Simulation summary

Calculations on the ThY$_2$O$_4$ClF(01-12) surface (P-3m1, trigonal) with DFT (r2SCAN) (remark: perhaps lowered by a distortion) yield a surface energy of 0.6 J/m^2.